{"compound": "Fe2Ni5Pd4Pt", "space_group": "Pm", "system": "+2.25% (001) biaxial strain, out-of-plane dimension fixed", "method": "PBEsol", "N(E) within ~0.4 eV of E_F [states/eV per atom]": 1.089, "near-E_F spin polarization [%]": -52.05, "largest local magnetic moment (spin contribution) [Bohr magnetons]": 3.087, "strain energy [meV/atom]": 17.31, "mean in-plane stress σ_∥ (positive = tensile) [GPa]": 9.425}
{"compound": "α-Sr2CrO4", "space_group": "I4/mmm", "system": "spins parallel", "method": "PBEsol", "N(E) within ~0.4 eV of E_F [states/eV per atom]": 0.337, "near-E_F spin polarization [%]": 88.78, "largest local magnetic moment (spin contribution) [Bohr magnetons]": 1.467}
{"compound": "Ge6Ni6U", "space_group": "P6/mmm", "method": "r2SCAN", "N(E) within ~0.4 eV of E_F [states/eV per atom]": 0.727, "near-E_F spin polarization [%]": 20.84, "largest local magnetic moment (spin contribution) [Bohr magnetons]": 1.987}
{"compound": "AlGaNi2Sn", "space_group": "Cm", "method": "LDA", "N(E) within ~0.4 eV of E_F [states/eV per atom]": 0.262}
{"compound": "S8VWZr2", "space_group": "Pmm2", "method": "r2SCAN+D3(BJ)", "N(E) within ~0.4 eV of E_F [states/eV per atom]": 0.430, "near-E_F spin polarization [%]": 30.77, "largest local magnetic moment (spin contribution) [Bohr magnetons]": 1.084}
{"compound": "C3Si2Sn7", "space_group": "P3m1", "method": "PBEsol", "N(E) within ~0.4 eV of E_F [states/eV per atom]": 0.405}
{"compound": "ZrNb2VN4", "space_group": "P2/m", "system": "no spin", "method": "optB88-vdW", "N(E) within ~0.4 eV of E_F [states/eV per atom]": 0.617}
{"compound": "Ag2Co8Ni", "space_group": "C2/m", "method": "PBEsol", "N(E) within ~0.4 eV of E_F [states/eV per atom]": 0.987, "near-E_F spin polarization [%]": -65.78, "largest local magnetic moment (spin contribution) [Bohr magnetons]": 1.718}